First-principles data

Formula & Symmetry & System & Theory & Remark & Result & experiment \\
\hline
Sr$_{2}$ZrPbO$_{6}$ & P4/mmm & - & MACE-MPA-0+D3(BJ) (machine-learned potential) & - & bulk elastic modulus 137 GPa & - \\
In2Ga2SeTe3 & Pmm2 & +3% shear strain between [001] and [100] & r²SCAN & - & average nearest-neighbor distance 2.865 angstrom; shortest Ga–X distance (X in the first shell) 2.774 angstrom; longest Ga–neighbour distance in the first coordination sphere 3.038 angstrom & - \\
HfGeO$_{4}$ (hafnium germanate) & Pmmn & - & LDA & doubtful & hole effective mass (harmonic mean over directions) 3.266 m₀ & - \\
YMo4N5 & P4/mmm & -1.5% uniaxial strain along [001] & GGA-PBEsol & - & V/N 17.5 Å3/atom & - \\
Ta$_{2}$O$_{5}$ (tantalum pentoxide) & I4/mmm & - & GGA-PBE & doubtful: it includes the strain energy of another functional's geometry & ΔH$_{f}$ -2.71 eV/atom & Ta2O5 (phase not stated): formation enthalpy -2090 kJ/mol (298 K) \\
ordered Sn$_{0.5}$Ge$_{0.5}$Se & Pmn2$_{1}$ & - & rev-vdW-DF2 & - & calculated minimum vertical band gap 0.795 eV & - \\
Y$_{2}$Sc$_{2}$Al$_{3}$N$_{7}$ & R$\bar{3}$m & +3.6% (0001) biaxial strain, out-of-plane dimension fixed & PET-OMat-S (machine-learned potential) & - & energy relative to the unstrained structure 39.58 meV atom⁻¹; average of the two in-plane principal stresses (tension taken as positive) 14.84 GPa & - \\
HFeSe2 & Pnnm & - & LDA & - & ΔH$_{f}$ -0.26 eV/atom & - \\
SrGa$_{2}$ (strontium digallide) & P6/mmm & under uniaxial strain of +1.6% in the [1$\bar{1}$00] direction & LDA & - & V/N 24.3 Å3/atom & - \\
La$_{2}$LuNbO$_{7}$ & Ama2 & - & HSE06@PBE & - & calculated band gap E$_{g}$ 4.98 eV & - \\
ordered Sn$_{0.75}$Si$_{0.25}$O$_{2}$ & R$\bar{3}$ & -3% biaxial strain parallel to (10$\bar{1}$0) & GGA-PBE & - & V/N 10.0 Å3/atom & - \\
YAlTaNbO$_{8}$ & P2 & lattice parameters set to YScTaNbO$_{8}$ values & mBJ & - & hole effective mass (harmonic mean over directions) 2.432 m₀ & - \\
HfZr2N3 & P21/m & +0.5% uniaxial strain along [100] & GGA-PBE & - & longest Zr–neighbour distance in the first coordination sphere 2.325 angstrom; average lateral strain -0.131 % & - \\
Pd$_{3}$Cd$_{4}$ & C2/m & - & GGA-PBE & - & ρ 8.635 g/cm³; average nearest-neighbor distance 2.755 angstrom; a 12.74 angstrom; b-axis lattice constant 4.484 angstrom; c lattice constant 5.454 angstrom; lattice parameter β (conventional cell) 108.4 degrees & - \\
LuScO3 & P2/m & - & GGA-PBE & - & ΔH$_{f}$ -3.52 eV/atom & - \\
NiAgCu$_{2}$ & R$\bar{3}$m & - & PET-OMat-S (machine-learned potential) & - & G$_{Hill}$ 47.13 GPa; VRH-averaged elastic modulus E 126.8 GPa; elastic stiffness c11 221.3 GPa; elastic stiffness c12 108.0 GPa; elastic stiffness c13 87.30 GPa; elastic stiffness c33 220.5 GPa & - \\
ordered TiSe$_{1.5}$S$_{0.5}$ & Cm & - & PBE+D3(BJ) & - & density of states N(E) averaged over approximately E$_{F}$ ± 0.2 eV 0.259 states/eV per atom & - \\
In6GeS & P-6m2 & at 0.5 GPa & GGA-PBE & - & density of states N(E) averaged over approximately E$_{F}$ ± 0.2 eV 0.430 states/eV per atom & - \\
HfWTi2O8 & Pmmm & +1.6% biaxial strain in the (001) plane & GGA-PBEsol & doubtful & magnetic moment 0.08 μB/atom & - \\
In$_{3}$GaTe$_{2}$Se$_{2}$ & P3m1 & +1.6% biaxial strain parallel to (0001) & LDA & - & V/N 30.8 Å3/atom & - \\
ordered Sn$_{0.5}$Ge$_{0.5}$O$_{2}$ & Cmmm & under +2.25% shear between [010] and [001] & PBE0@PBE & - & calculated band gap E$_{g}$ 3.07 eV & - \\
Lu$_{2}$ZnS$_{4}$ & Fd$\bar{3}$m & - & GGA-PBEsol & - & ρ 5.922 g/cm³; average nearest-neighbor distance 2.441 angstrom; a 10.68 angstrom; average distance from the Zn site to its 4 nearest neighbors 2.360 angstrom & - \\
TiTaSiGe & Pmmm & -2% biaxial strain in the (010) plane & GGA-PBE & - & density of states N(E) averaged over approximately E$_{F}$ ± 0.2 eV 0.452 states/eV per atom; energy relative to the unstrained structure 16.22 meV atom⁻¹; average of the two in-plane principal stresses (tension taken as positive) -8.447 GPa & - \\
Sn2CGe & R3m & - & optB88-vdW & - & density of states N(E) averaged over approximately E$_{F}$ ± 0.2 eV 0.193 states/eV per atom; mean Fermi velocity ⟨v$_{F}$⟩ 4.531 10⁵ m/s & - \\
InAlO3 & Cm & -2.25% uniaxial strain along [001], other dimensions held & GGA-PBE & doubtful & hole effective mass (harmonic mean over directions) 3.520 m₀ & - \\
ZrMnSn2 & Pmm2 & spins ferromagnetic & GGA-PBEsol & - & V/N 20.1 Å3/atom & - \\
C15 HfCr$_{2}$ & - & - & GGA-PBE & without LO-TO splitting & highest optical phonon frequency at Γ 344 cm-1 & - \\
Nb2Mo2O11 & R-3m & - & PBE+D3(BJ) & - & ρ 3.910 g/cm³; average nearest-neighbor distance 1.812 angstrom; a 5.672 angstrom; c lattice constant 25.32 angstrom; average distance from the Nb site to its 6 nearest neighbors 1.982 angstrom & - \\
EuCuZn$_{4}$ & Cmmm & - & PBE+U & - & a 12.08 angstrom; b-axis lattice constant 17.57 angstrom; c lattice constant 4.243 angstrom & - \\
GeBiSbTe4 & R-3m & -1% uniaxial strain along [1-100] & HSE03 & - & calculated minimum vertical band gap 0.654 eV & unstrained GeBiSbTe4 (trigonal, R-3m): band gap 0.2 eV \\
AlIn3O6 & R3 & -2.4% biaxial strain in the (11-20) plane, other dimensions held & SevenNet-l3i5 (machine-learned potential) & - & energy relative to the unstrained structure 16.43 meV atom⁻¹; average of the two in-plane principal stresses (tension taken as positive) -9.677 GPa & - \\
Li$_{2}$NbBiO$_{6}$ & R$\bar{3}$ & - & r²SCAN+rVV10 & without LO-TO splitting & highest optical phonon frequency at Γ 779 cm-1 & - \\